Simulation summary

r²SCAN+rVV10 predicts that TaO2Br (tantalum dioxybromide) in Cmcm has a mean free path above which phonons carry half of the heat at room temperature (Boltzmann transport, r²SCAN) of 23.1 nm, an isotopically pure average lattice thermal conductivity at room temperature (r2SCAN, BTE) of 7.98 W/m-K, a fractional four-phonon contribution to the inverse lifetime of heat-carrying phonons at room temperature from Boltzmann transport theory at the r2SCAN level of 10 % and a κ_lat along the highest-conductivity axis (T = 300 K, r2SCAN+rVV10) of 11.6 W/m-K.
r2SCAN predicts that PtSiSb in P2_1/c (temperature: 300) has a mean free path above which phonons carry half of the heat at room temperature (Boltzmann transport, r²SCAN) of 134.9 nm.
r2SCAN predicts that RbZnAlP2 in P6_3mc (temperature: 300) has a mean free path above which phonons carry half of the heat at room temperature (Boltzmann transport, r²SCAN) of 18.1 nm.